compound; space group; system; theory; remark; result
monoclinic HfO2; No. 14; nearest-neighbor N_i–Ti_Hf pair, charge +2, spin 1/2, about C1 symmetry, nucleus: Ti with 7 O at 1.88 to 2.22 Å and 1 N at 2.59 Å, part of the defect, 2.59 Å from the atom with the most spin; HSE06 hybrid DFT; -; "local spin population from Voronoi analysis 0.003 electrons; net s-electron spin within the atom's projector augmented-wave sphere 0.001 electrons; d contribution to the site's PAW-sphere spin magnetisation 0.002 electrons"
wurtzite GaN; P63mc; Nb on Ga's site, charge +1, spin 1/2, about C1 symmetry, nucleus: Nb with 4 N at 1.98 to 2.05 Å, part of the defect and with the most spin; HSE06 hybrid DFT; -; "local spin population from Voronoi analysis 0.753 electrons; net s-electron spin within the atom's projector augmented-wave sphere 0.007 electrons; l = 1 component of the spin population in the atom's PAW sphere 0.004 electrons; d contribution to the site's PAW-sphere spin magnetisation 0.724 electrons"
ordered Hf0.5Zr0.5O2; No. 7; nearest-neighbor V_O–La_Hf pair, polar orthorhombic phase, Hf and Zr in alternate (001) planes, charge -2, spin 1/2, on the O site with 2 Hf and 1 Zr at a mean 2.11 Å, about C1 symmetry, nucleus: Zr with 7 O at 2.00 to 2.29 Å, with the most spin; PBEsol on HSE06 geometries; -; local spin population from Voronoi analysis 0.193 electrons
diamond (C); -; Nb_C defect, charge 0, spin 1/2, about D2d symmetry, nucleus: Nb with 12 C at 1.89 to 2.59 Å, part of the defect and with the most spin; DD-PBE0 on HSE06 geometries; -; local spin population from Voronoi analysis 0.663 electrons
monoclinic Ga2O3; -; nearest-neighbor Fe_Ga–Be_Ga pair, charge -1, spin 5/2, on the Ga site with 4 O at a mean 1.84 Å and the Ga site with 6 O at a mean 2.00 Å, about C1 symmetry, nucleus: Fe with 6 O at 1.91 to 2.26 Å, part of the defect and with the most spin; r2SCAN on HSE06 geometries; -; local spin population from Voronoi analysis 4.177 electrons
ZB InP; -; nearest-neighbor V_In–S_P pair, charge 0, spin 1, about Cs symmetry, nucleus: P with 3 In at 2.52 to 2.53 Å, 3.99 Å from the atom with the most spin; PBEsol on HSE06 geometries; the ground state is unsure; local spin population from Voronoi analysis 0.103 electrons
monoclinic ZrO2; -; nearest-neighbor Ta_Zr–Al_Zr pair, charge +1, spin 1/2, about C1 symmetry, nucleus: Ta with 7 O at 1.95 to 2.26 Å, part of the defect, 4.04 Å from the atom with the most spin; DD-PBE0 on HSE06 geometries; a lower, rearranged state exists; local spin population from Voronoi analysis 0.000 electrons
wurtzite ZnO; P63mc; Cu on Zn's site next to S on O's site, charge +1, spin 1, about Cs symmetry, nucleus: Cu with 3 O at 1.88 to 1.90 Å and 1 S at 2.24 Å, part of the defect and with the most spin; DD-PBE0 on HSE06 geometries; -; local spin population from Voronoi analysis 0.884 electrons
Si2N2O; No. 36; nearest-neighbor N_O–Al_Si pair, charge 0, spin 1, about C1 symmetry, nucleus: Si with 4 N at 1.69 to 1.75 Å, 1.75 Å from the atom with the most spin; r2SCAN on HSE06 geometries; -; local spin population from Voronoi analysis -0.011 electrons
Si-I; -; S_Si defect, charge +1, spin 1/2, about Td symmetry, nucleus: Si with 3 Si at 2.34 Å and 1 S at 2.44 Å, with the most spin, mean of 4 alike; DD-PBE0 on HSE06 geometries; -; local spin population from Voronoi analysis 0.106 electrons
zinc-blende GaAs; F-43m; N on As's site next to Se on As's site, charge 0, spin 1/2, about Cs symmetry, nucleus: Ga with 4 As at 2.45 to 2.47 Å, 4.31 Å from the atom with the most spin, mean of 2 alike; HSE06 hybrid DFT; "this charge is never the stable one; the cell is far too small for this state"; "local spin population from Voronoi analysis 0.023 electrons; net s-electron spin within the atom's projector augmented-wave sphere 0.012 electrons; l = 1 component of the spin population in the atom's PAW sphere 0.007 electrons; d contribution to the site's PAW-sphere spin magnetisation 0.001 electrons"
alpha-Al2O3; R-3c; Pb on Al's site, charge 0, spin 1/2, about C3 symmetry, nucleus: Pb with 6 O at 2.10 to 2.33 Å, part of the defect and with the most spin; PBEsol on HSE06 geometries; -; local spin population from Voronoi analysis 0.305 electrons
rutile SnO2; P42/mnm; Ga on Sn's site next to Zn on Sn's site, charge -2, spin 1/2, about Cs symmetry, nucleus: Sn with 6 O at 2.06 to 2.07 Å, 4.82 Å from the atom with the most spin, mean of 2 alike; r2SCAN on HSE06 geometries; -; local spin population from Voronoi analysis 0.000 electrons
hexagonal La2O3; -; Bi_La defect, charge +1, spin 1/2, about C3v symmetry, nucleus: La with 7 O at 2.35 to 2.71 Å, 2.48 Å from the atom with the most spin, mean of 6 alike; DD-PBE0 on HSE06 geometries; this charge is never the stable one; local spin population from Voronoi analysis 0.001 electrons
alpha-quartz SiO2; P3221; C on O's site next to interstitial K, charge 0, spin 1/2, about C1 symmetry, nucleus: Si with 3 O at 1.60 to 1.64 Å and 1 C at 1.84 Å, 1.84 Å from the atom with the most spin; r2SCAN on HSE06 geometries; -; local spin population from Voronoi analysis 0.008 electrons
wurtzite AlN; -; nearest-neighbor Y_Al–Sc_Al pair, charge -1, spin 1/2, about C1 symmetry, nucleus: Y with 5 N at 2.15 to 3.00 Å, part of the defect, 3.05 Å from the atom with the most spin; DD-PBE0 on HSE06 geometries; -; local spin population from Voronoi analysis 0.214 electrons
InGaZnO4; No. 10; W_Ga defect, Ga and Zn ordered in rows, charge +2, spin 1/2, about Cs symmetry, nucleus: In with 6 O at 2.12 to 2.29 Å, 3.69 Å from the atom with the most spin, mean of 2 alike; HSE06 hybrid DFT; sensitive to the k-mesh; "local spin population from Voronoi analysis 0.002 electrons; net s-electron spin within the atom's projector augmented-wave sphere 0.001 electrons; l = 1 component of the spin population in the atom's PAW sphere 0.001 electrons"
4H-SiC; -; nearest-neighbor F_i–S_C pair, 4H polytype, charge 0, spin 1/2, on the hexagonal site of C, about Cs symmetry, nucleus: C with 4 Si at 1.88 to 1.89 Å, 3.55 Å from the atom with the most spin, mean of 2 alike; r2SCAN on HSE06 geometries; probably depends on the cell's size; local spin population from Voronoi analysis 0.005 electrons
zircon-type ZrSiO4; -; nearest-neighbor V_O–N_O pair, charge 0, spin 1/2, about Cs symmetry, nucleus: Si with 4 O at 1.63 to 1.65 Å, 5.54 Å from the atom with the most spin; PBEsol on HSE06 geometries; this charge is never the stable one; local spin population from Voronoi analysis 0.003 electrons
cubic Y2O3; No. 206; Sb_Y defect, charge +1, spin 1/2, on the Y site with 6 O at a mean 2.28 Å, about C3 symmetry, nucleus: Y with 6 O at 2.24 to 2.33 Å, 4.01 Å from the atom with the most spin, mean of 3 alike; DD-PBE0 on HSE06 geometries; this charge is never the stable one; local spin population from Voronoi analysis 0.003 electrons
zinc-blende SiGe; F-43m; Ag on Si's site, an ordered alloy, charge 0, spin 1/2, about Cs symmetry, nucleus: Si with 4 Ge at 2.36 to 2.40 Å, 4.78 Å from the atom with the most spin; r2SCAN on HSE06 geometries; "not the lowest state that a search found; not HSE06's ground state; may be spin-contaminated; sensitive to the k-mesh"; local spin population from Voronoi analysis -0.016 electrons
rock-salt MgO; -; Hf_Mg defect, charge 0, spin 1, about C2h symmetry, nucleus: Hf with 6 O at 2.19 to 2.22 Å, part of the defect and with the most spin; HSE06 hybrid DFT; -; "local spin population from Voronoi analysis 1.120 electrons; net s-electron spin within the atom's projector augmented-wave sphere 0.008 electrons; l = 1 component of the spin population in the atom's PAW sphere 0.005 electrons; d contribution to the site's PAW-sphere spin magnetisation 1.015 electrons"
HfSiO4; No. 141; nearest-neighbor Y_Hf–P_Si pair, charge +1, spin 1/2, about Cs symmetry, nucleus: P with 4 O at 1.53 to 1.54 Å, part of the defect, 5.28 Å from the atom with the most spin; HSE06 hybrid DFT; -; local spin population from Voronoi analysis 0.000 electrons